r²SCAN gives the (0 0 1) facet of orthorhombic NiCu3 (Pmmm, #47) (terminated by half a layer of Cu, with Cu and Ni beneath) an average surface stress (fxx + fyy)/2 (positive in tension) of 1.8 N/m. r²SCAN predicts that the (1 1 2) facet of tetragonal FeIr3 (I4/mmm, #139) (FeIr3-terminated, with FeIr3 beneath) has a local magnetic moment of the topmost Fe atoms of 3.37 Bohr magnetons. r2SCAN+rVV10 predicts that monoclinic ScPu2Br6 (C2/m, #12) has a modulus of the Sc atomic spin moment with SO coupling of 0.49 Bohr magnetons, a modulus of the Pu atomic spin moment with SO coupling of 5.14 Bohr magnetons and a net spin magnetisation including spin-orbit coupling of 12.74 μB per formula unit. r2SCAN+U gives the (1 0 0) facet of gamma-cobalt metavanadate (terminated by 2 O, with O, 2 V and 2 O beneath, from the bulk band edges) an ionization potential (IP) of 8.24 eV.